Computed values

polar orthorhombic (Pca21) ZrO2 with Ta on 12.5% of the cation sites and N on 6.25% of the anion sites, σ = 0, single SQS configuration, Zr28Ta4O60N4 by r²SCAN (remark: not checked against measurements) -> lattice constant a 5.273 Å, lattice constant b 5.049 Å, lattice constant c 5.085 Å
self-trapped holes (a peroxide at charge +2) in amorphous Ga2O3, on atoms within a few Å of an O site at the top of the valence band, originally bonded to Ga at 1.87 Å, Ga at 1.98 Å, Ga at 2.07 Å by HISS (remark: a learned potential made the glass; not checked against measurements, and a related check on crystals missed; a single hole may be bound too weakly; one site in one model) -> effective correlation energy U -0.45 eV
non-crystalline In–Ga–Zn oxide with [In]:[Ga]:[Zn] = 1:3:2, Zn atom (bonded to 4 O at 1.92 to 2.04 Å), quenched, defect-free, sample ID 7 by r²SCAN (remark: such values missed their lab check; a learned potential made the glass) -> quadrupole coupling C_Q of ⁶⁷Zn 18.5 MHz, field-gradient asymmetry η 0.14
HfO2 (Pca21), vacancy of O, charge +1, spin 1/2, on the O site with 3 Hf at a mean 2.10 Å, about C1 symmetry, nucleus: Hf with 6 O at 2.03 to 2.18 Å, 3.9 Å from the atom with the most spin by PBEsol on HSE06 geometries (remark: the electron may be partly the host's own) -> net spin on the atom (in its Voronoi cell) 0.180 electrons
monoclinic (P21/c) HfO2 with Ta on 3.12% of the cation sites and N on 1.56% of the anion sites, stress-free, one quasi-random Hf31TaO63N cell by PBEsol -> mean static permittivity (at fixed strain) 18.6, lowest principal static permittivity (at fixed strain) 15.1, middle principal static permittivity (at fixed strain) 19.4, highest principal static permittivity (at fixed strain) 21.2
silicon (space group Fd-3m) with a substitutional boron concentration of 1.5×10²¹ atoms/cm³ (3.12 at.%), periodic dopants in charge state q = 0, undoped lattice parameters from r2SCAN, w/o SOC by HSE06 on r²SCAN geometries (remark: not checked against measurements) -> Fermi level below the valence band edge (undoped host with as many holes in jellium) 0.397 eV
2H-WSe2 (P63/mmc) substitutionally doped with arsenic to 5.0×10²⁰ cm⁻³ (1.56% of the selenium sites), bulk layered compound, periodic impurities in the neutral charge state, lattice vectors from r2SCAN+rVV10 before doping, SOC off by TASK on r²SCAN+rVV10 geometries (remark: not checked against measurements) -> dopant scattering potential for holes (rms matrix element times cell volume, between states 0.95 Å⁻¹ apart and 0.27 eV from the band edge) 9 eV Å³
polar orthorhombic ZrO2 containing Ge on 3.12% of cation sites and uncompensated V_O on 1.56% of O sites, zero stress, single Zr31GeO63 SQS, single domain, axis 1 ∥ long axis, axis 3 ∥ P (fluorite reference) by r²SCAN+rVV10 (remark: not checked against measurements) -> elastic constant C44 84 GPa, elastic constant C55 82 GPa, elastic constant C66 114 GPa
amorphous SiO2 with 4.1 OH per nm², reaction OH* + phenol → OPh* + H2O, 1.45 nm² cell, gas at 10 Pa by transition-state theory on ωB97M-V//r²SCAN+rVV10 (remark: r2SCAN+rVV10 missed its lab check on sticking probabilities; one patch of a glass that a learned potential made; the adsorbed and transition states count from slightly different forms of the surface; the slab has a lower form) -> log10 of the net rate per site in s⁻¹, ignoring competing reactions (150 °C) -5.4, log10 of the net rate per site in s⁻¹, ignoring competing reactions (250 °C) -4.5, log10 of the net rate per site in s⁻¹, ignoring competing reactions (350 °C) -3.9, log10 of the net rate per site in s⁻¹, ignoring competing reactions (450 °C) -3.4
H-transfer step from adsorbed CH3CH2CH2CH3 to the Ni(111) surface, CH3CH2CH2CH3* → CH3CH2CH2CH2* + H* by harmonic transition-state theory on optB88-vdW//rev-vdW-DF2 (remark: the same calculation in rev-vdW-DF2 missed its lab check on barriers) -> log10 of the forward rate constant in s⁻¹ (200 °C) 4.2, log10 of the forward rate constant in s⁻¹ (300 °C) 5.5, log10 of the forward rate constant in s⁻¹ (400 °C) 6.5, log10 of the backward rate constant in s⁻¹ (300 °C, per site at unit coverages) 8.3, log10 of the reaction probability per collision from the gas (300 °C) -5.1
a-Si3N4 (4.3 F nm⁻², 4.3 NH nm⁻²), etch step (*N)SiF3 + FNO(g) → *N(NO) + SiF4(g) (FNO breaking the last Si-N back bond; once the site has reacted with 2 HF), Si site with initial Si-F bond lengths of 1.57, 1.58 and 1.58 Å and Si-N of 1.67 Å, cleavage of the 1.67 Å bond, 1.16 nm² surface cell by HSE06-D3(BJ)//r²SCAN+rVV10 (remark: one patch of a glass that a learned potential made; one site of one small amorphous model; the surface is metastable, as it has a lower form) -> calculated gap of the thin slab with its surface states (before the step) 5.08 eV, highest occupied level of the slab (before the step, relative to vacuum) -6.86 eV, lowest unoccupied level of the slab (before the step, relative to vacuum) -1.79 eV
the gas-phase ion-pair formation e⁻ + IrH2Cl2 → IrH2Cl⁺ + Cl⁻ + e⁻ by CCSD(T)//ωB97X-D3(BJ) (remark: not checked against measurements) -> thermochemical threshold energy at 0 K 8.94 eV
gas-phase dissociative electron attachment e⁻ + GeH2(iPr) → GeH(iPr) + H⁻ by PBE0-D3(BJ)//ωB97X-D3(BJ) (remark: not checked against measurements) -> thermochemical threshold energy at 0 K 1.83 eV
reaction CHCHCCCH* → CHCCCH* + CH* on Si-terminated IrSi(011) (axes b < a < c) by harmonic transition-state theory on r²SCAN+rVV10//rev-vdW-DF2 (remark: the same calculation in rev-vdW-DF2 missed its lab check on barriers) -> log10 of the forward rate constant in s⁻¹ (200 °C) -6.1, log10 of the forward rate constant in s⁻¹ (300 °C) -2.8, log10 of the forward rate constant in s⁻¹ (400 °C) -0.5, log10 of the backward rate constant in s⁻¹ (300 °C, per site at unit coverages) 9.2
gas-phase reaction W2O2F8 → 2 WOF4 by r²SCAN-D4//PBE0-D3(BJ) (remark: not checked against measurements) -> dissociation enthalpy at 298 K 57.4 kJ/mol
NaTl (Fd-3m), r2SCAN structure by r²SCAN + SOC + Boltzmann transport with a constant mean free path (remark: not checked against measurements; the lattice has imaginary phonons at 295 K in one or more functionals) -> transverse orbital magnetoresistance Δρ/ρ (averaged over three axes, with field times mean free path at 100 T nm) 3.1 %, transverse orbital magnetoresistance Δρ/ρ (averaged over three axes, with field times mean free path at 1000 T nm) 120 %, longitudinal orbital magnetoresistance Δρ/ρ (averaged over three axes, with field times mean free path at 100 T nm) 1.0 %, longitudinal orbital magnetoresistance Δρ/ρ (averaged over three axes, with field times mean free path at 1000 T nm) 19 %